When K3TaTe4 (Pnma) is calculated with r2SCAN+rVV10, the atomic volume is 38.6 Å3/atom.
We ran r2SCAN on HfZrNi2 (Amm2) and found that its √⟨v_F²⟩ is 4.20 10⁵ m/s, its plasma energy along the a direction is 3.38 eV, its plasma frequency along the b axis is 4.19 eV and its c-axis plasma energy ħω_p is 3.55 eV.
We ran r2SCAN+rVV10 on YCs$_6$Sb$_3$ (P2$_1$/m, no. 11) and found that its atomic volume is 48.1 Å3/atom.
When a missing S atom in In$_8$SeS$_5$Cl$_6$ (P31m, no. 157) is calculated with the study of a defect in HSE06 (with r2SCAN+rVV10's lattice and size correction), the E$_A$ − E$_{VBM}$ of the defect (HSE06) is 2.35 eV, the ΔE between deepest V_S level and nearest band edge (HSE06) is 0.49 eV and the HSE06 donor ionization energy is 1.92 eV.
We ran r2SCAN on Ti$_7$MnO$_{16}$ (P2/m, no. 10) and found that its density ρ is 4.36 g/cm^3, its energy relative to the most stable decomposition products is 19 meV/atom and its cohesion energy is 6.54 eV/atom.
When Cu4BC3N2 (P3m1) is calculated with r2SCAN+rVV10, the formation energy per atom is -0.01 eV/atom.
We ran r2SCAN on Zr$_2$Mg$_2$N (P-3m1, no. 164) and found that its magnetization M is 0.00 Bohr magnetons per atom.
We ran HSE06 with independent particles on TlGeAsO$_6$ (P-31c, no. 163) (wavelength: 589) and found that its absorption coefficient α at λ = 589 nm from the HSE06 band structure is 0 per μm and its ε$_∞$ (HSE06-IPA) is 4.05.
We ran HSE06 on HgBaRa$_2$Na$_2$As$_2$S$_2$ (P-3m1, no. 164) and found that its computed direct gap E$_g$^dir is 1.78 eV and its computed band gap in the presence of spin-orbit coupling is 1.45 eV.
We ran r2SCAN on the BeBaH$_2$F$_2$(111) surface (Pnma, no. 62) and found that its surface energy γ is 0.53 J/m².
When the WO$_3$(11-20) surface (R3c, no. 161) is calculated with r2SCAN, the surface energy γ is 0.95 J/m².
When the CrVTi$_2$BC$_3$(010) surface (Cmcm, no. 63) (slab: large) is calculated with r2SCAN, the r2SCAN-calculated fluorine adsorption energy ΔE_F is -0.39 eV.